First-principles data

Calculations on cubic FeNiAl2 (space group Fm-3m) with DFT-r2SCAN yield a L* of 78, an a* of 3, a yellowness (b*) of 9 and a C* of 10.

With r2SCAN+rVV10, we obtain for hexagonal Ca2Sn3Bi3 (space group P-62m) a L* of 84, an a* of -3, a yellowness (b*) of 0.00 and a C* of 3.

Calculations on cubic BaZn (space group Pm-3m) with DFT-r2SCAN yield a L* of 82, an a* of -5, a yellowness (b*) of -7 and a C* of 8.

With DFT-r2SCAN, we obtain for tetragonal PaIrAl5 (space group P4/mmm) a L* of 79, an a* of 3, a yellowness (b*) of 2 and a C* of 3.

Calculations on tetragonal SrMg8Al4 (space group I4/mmm) with DFT-r2SCAN yield a L* of 91, an a* of 0.00, a yellowness (b*) of -1 and a C* of 1.

Calculations on Mg2Pd8As (space group Immm) with DFT-r2SCAN yield a L* of 81, an a* of 0.00, a yellowness (b*) of 5 and a C* of 5.

With DFT-r2SCAN, we obtain for tetragonal MoRh4Zn3 (space group P4/mmm) a L* of 82, an a* of -1, a yellowness (b*) of -3 and a C* of 3.

With DFT-r2SCAN, we obtain for Sr2Au6Ge3 (space group P-62m) a L* of 78, an a* of 0.00, a yellowness (b*) of 8 and a C* of 8.

Calculations on YBi2WO8 (space group Cmmm) with DFT-r2SCAN yield a L* of 55, an a* of -2, a yellowness (b*) of -2 and a C* of 3.

Calculations on tetragonal Sr5MgGa4 (space group P4/mmm) with DFT-r2SCAN yield a L* of 83, an a* of -1, a yellowness (b*) of 3 and a C* of 3.

Calculations on rhombohedral SrCa2MgAu4 (space group R-3m) with DFT-r2SCAN yield a L* of 82, an a* of 2, a yellowness (b*) of 8 and a C* of 8.

With DFT-r2SCAN, we obtain for tetragonal Ti3Au4In (space group P4/mmm) a L* of 77, an a* of 2, a yellowness (b*) of 6 and a C* of 7.

With DFT-r2SCAN, we obtain for monoclinic ScWB2 (space group P2/c) a L* of 75, an a* of 1, a yellowness (b*) of -1 and a C* of 2.

Calculations on Zr4O (space group R-3) with DFT-r2SCAN yield a L* of 80, an a* of -1, a yellowness (b*) of 3 and a C* of 3.

Calculations on BaCa4Ag5 (space group P4/mmm) with DFT-r2SCAN yield a L* of 79, an a* of -2, a yellowness (b*) of 5 and a C* of 5.

With DFT-r2SCAN, we obtain for LaTiAlGe2 (space group I-4m2) a L* of 76, an a* of 1, a yellowness (b*) of 9 and a C* of 9.